[AM05] In3Al3P5As (P1), Si substituting for In (site 2 of 3), 1 in 6 (remark: doubtful): total spin magnetic moment of the cell = 0.007 μ_B, largest atomic spin magnetic moment = 0.001 μ_B
[r2SCAN+D3(BJ)-ATM] Al4 B3 Ga1 N8 (Cm), neutral N_i, 48-atom cell (remark: doubtful: the cell isn't fully relaxed): total spin magnetic moment of the cell = 1 μ_B, largest atomic spin magnetic moment = 0.246 μ_B